[HSE06 on r²SCAN geometries] InGaZnO4 in a low-density amorphous state at 5.24 g/cm³, In atom (neighbours O at 2.10, 2.12, 2.20 and 2.33 Å; nearest metal Zn at 3.15 Å; 2.35 Å from the defect) with the most spin in its sphere at an O vacancy holding one H (charge 0; as H on metal; the missing O was bonded to 1 In, 1 Ga and 1 Zn; nearest metals Ga at 1.9 Å, Zn at 2.3 Å, In at 2.3 Å, Zn at 2.7 Å and In at 3.2 Å) (remark: not checked against measurements; a learned potential made the glass; it may ionize in a larger cell; this method's Ga and In couplings were 30 to 70% too small in two measured radicals; the isotropic part lacks core polarization; this form is never the stable one in HSE06): isotropic hyperfine constant A_iso of ¹¹⁵In = 7227 MHz, ¹¹⁵In hyperfine coupling tensor principal component (smallest in magnitude) = 7137 MHz, second-strongest principal hyperfine coupling to the indium-115 nucleus = 7147 MHz, largest-magnitude eigenvalue of the In-115 hyperfine matrix = 7398 MHz